DFT results

- interstitial Ag in amorphous GeSe$_2$, E$_F$ − E$_{VBM}$ = E$_g$/2: r2SCAN+rVV10 on r2SCAN geometries (remark: not checked against measurements; a learned potential made the glass; no lower charge was tried; the guest binds to a flaw of the glass in some cells) preferred charge state -1 e
- interstitial metal atom, Pt, in a-SiN:H with hydrogen concentration of 20 at.%, E$_F$ − E$_{VBM}$ = E$_g$/2: r2SCAN+rVV10 on r2SCAN geometries (remark: not checked against measurements; the glass is a bond-switching model) preferred charge state 0.00 e
- interstitial Y in amorphous Zr$_2$Al$_2$O$_7$, E$_F$ − E$_{VBM}$ = E$_g$/2: DD-PBE0 on r2SCAN geometries (remark: not checked against measurements; a learned potential made the glass) preferred charge state 3 e
- an extra W atom in hydrogenated amorphous silicon carbonitride (SiCN:H) with 21% H, Fermi level at mid-gap: DFT (r2SCAN) (remark: not checked against measurements; the glass is a bond-switching model; no lower charge was tried; the guest binds to a flaw of the glass in some cells) preferred charge state 0.00 e
- AlN in P63mc, Si on Al's site at the perfect basal screw dislocation, Burgers vector 1/3⟨11-20⟩, line along ⟨11-20⟩, core structure: shuffle set, in the middle of a six-membered ring, one defect per 12.4 Å of line: HSE06 on r2SCAN geometries (remark: not checked against measurements) most stable charge state at the dislocation core with the Fermi level at mid-gap 1 e, lowest-formation-energy charge state in the bulk crystal, E$_F$ at midgap 1 e, charge transition level ε(+1/-1) at the dislocation core, relative to the bulk VBM 4.03 eV
- elemental silicon in Fd$\bar{3}$m, Ru_Si at the extrinsic Frank partial, Burgers vector 1/3⟨111⟩, line along ⟨110⟩, fault plane (111), core structure: 5/7 ring, with every atom fourfold, one defect per 15.4 Å of line: HSE06 on r2SCAN geometries (remark: not checked against measurements) most stable charge state at the dislocation core with the Fermi level at mid-gap 0.00 e, lowest-formation-energy charge state in the bulk crystal, E$_F$ at midgap 0.00 e
- interstitial Ag in amorphous LaAlO$_3$, E$_F$ − E$_{VBM}$ = E$_g$/2: DD-PBE0 on r2SCAN geometries (remark: not checked against measurements; a learned potential made the glass) preferred charge state 1 e
- one Ta interstitial in carbon-doped oxide (SiCOH) with one in four bridges being CH$_2$, E$_F$ − E$_{VBM}$ = E$_g$/2: PBEsol on r2SCAN geometries (remark: not checked against measurements; the glass is a bond-switching model; no lower charge was tried) preferred charge state 1 e
- an extra Co atom in amorphous Ge2As3Se5, Fermi level at mid-gap: DFT (r2SCAN) (remark: not checked against measurements; a learned potential made the glass; the guest binds to a flaw of the glass in some cells) preferred charge state 1 e
- interstitial Sn in amorphous LaAlO$_3$, E$_F$ − E$_{VBM}$ = E$_g$/2: HSE06 on r2SCAN geometries (remark: not checked against measurements; a learned potential made the glass) preferred charge state 2 e
- interstitial In in amorphous Zn$_2$SiO$_4$, E$_F$ − E$_{VBM}$ = E$_g$/2: r2SCAN+rVV10 on r2SCAN geometries (remark: not checked against measurements; a learned potential made the glass) preferred charge state 3 e
- indium monophosphide in F$\bar{4}$3m, P-site Ge at the 30° In-core Shockley partial, Burgers vector 1/6⟨112⟩, line along ⟨110⟩, glide plane (111), core structure: glide set, with its core atoms paired along the line, one defect per 16.7 Å of line: HSE06 on r2SCAN geometries (remark: not checked against measurements) equilibrium charge state q at the dislocation core for E$_F$ = E$_{VBM}$ + 65% of E$_g$ 1 e, thermodynamically stable defect charge state in bulk, E$_F$ at 65% of the band gap above the VBM -1 e, ε(0/-1) − E$_{VBM}$ in the bulk 0.22 eV
- interstitial Ga in amorphous Y$_2$O$_3$, E$_F$ − E$_{VBM}$ = E$_g$/2: r2SCAN+rVV10 on r2SCAN geometries (remark: not checked against measurements; a learned potential made the glass) preferred charge state 3 e
- single Ni impurity in organosilicate low-k glass (SiCOH) with one methyl group for each three Si, E$_F$ − E$_{VBM}$ = E$_g$/2: DD-PBE0 on r2SCAN geometries (remark: not checked against measurements; the glass is a bond-switching model; a higher charge may be more stable) preferred charge state 1 e
- additional calcium atom in an amorphous SiOCN matrix containing 11% hydrogen, E$_F$ − E$_{VBM}$ = E$_g$/2: PBEsol on r2SCAN geometries (remark: not checked against measurements; the glass is a bond-switching model; no lower charge was tried) preferred charge state 0.00 e
- interstitial Ag in amorphous Si$_4$O$_5$N$_2$, E$_F$ − E$_{VBM}$ = E$_g$/2: DD-PBE0 on r2SCAN geometries (remark: not checked against measurements; a learned potential made the glass) preferred charge state 1 e
- additional tin atom in an amorphous SiOCN matrix containing 11% hydrogen, E$_F$ − E$_{VBM}$ = E$_g$/2: DD-PBE0 on r2SCAN geometries (remark: not checked against measurements; the glass is a bond-switching model; no lower charge was tried) preferred charge state 0.00 e
- GaP in F-43m, Si on P's site at the perfect screw dislocation, Burgers vector 1/2⟨110⟩, line along ⟨110⟩, core structure: glide set, reconstructed with a double period, one defect per 15.4 Å of line: HSE06 on r2SCAN geometries (remark: not checked against measurements) most stable charge state at the dislocation core with the Fermi level at mid-gap -1 e, lowest-formation-energy charge state in the bulk crystal, E$_F$ at midgap -1 e, charge transition level ε(+1/-1) at the dislocation core, relative to the bulk VBM 0.75 eV, ε(0/-1) − E$_{VBM}$ in the bulk 0.14 eV
- interstitial Rh in amorphous ZnSnO$_3$, E$_F$ − E$_{VBM}$ = E$_g$/2: PBEsol on r2SCAN geometries (remark: not checked against measurements; a learned potential made the glass) preferred charge state 3 e
- interstitial La in amorphous Y$_2$O$_3$, E$_F$ − E$_{VBM}$ = E$_g$/2: r2SCAN+rVV10 on r2SCAN geometries (remark: not checked against measurements; a learned potential made the glass) preferred charge state 3 e
- one Ag interstitial in carbon-doped oxide (SiCOH) with one in four bridges being CH$_2$, E$_F$ − E$_{VBM}$ = E$_g$/2: DD-PBE0 on r2SCAN geometries (remark: not checked against measurements; the glass is a bond-switching model) preferred charge state 1 e